First-principles data

PBEsol+D3 predicts that C22H12S2 (space group P2_1) (+4.5% shear deformation between [010] and [100]) (remark: doubtful: the cells may differ in a second way, such as a distortion that only some of them made, so their differences needn't come from the stated change) has a directionally averaged hole effective mass (harmonic mean) of 1.640 m₀.
PET-OMat-S (machine-learned potential) predicts that uranium trisilicide (space group Pm-3m) (+0.5% isotropic strain within the (001) plane) has an energy relative to the unstrained structure of 0.572 meV per atom and an average of the two in-plane principal stresses (tension taken as positive) of 1.078 GPa.
PBEsol predicts that ordered Mg0.5Zn0.5Se (space group P3m1) (remark: without LO-TO splitting) has a maximum zone-center phonon frequency (no LO-TO splitting) of 292 cm^-1.
r2SCAN gives Co3In2B2 (space group Cmmm) (remark: doubtful) an atomic volume of 11.9 Å^3/atom.